{"formula": "TiRhAs", "sg": "F-43m", "case": "+1% [111] uniaxial strain", "xc": "hybrid DFT (HSE06)", "lattice constant a [Å]": 5.832, "density [g/cm³]": 7.559, "mean distance to the nearest neighbour [Å]": 2.521, "shortest distance from Ti to its first shell of neighbours [Å]": 2.520, "longest distance from Ti to its first shell of neighbours [Å]": 2.542, "mean transverse strain [%]": -0.285}
{"formula": "HgPb2ZnTe4", "sg": "C2/m", "xc": "hybrid DFT (HSE06)", "volume [Å³ per atom]": 30.6}